Q: What does r2SCAN meta-GGA give for CoMnSn [Pmmn] (NSP calculation)?
A: The volume is 14.1 Å³/atom.

Q: What does HSE06 hybrid DFT give for As4CuGaSi2 [I-4]?
A: The volume is 21.2 Å³/atom.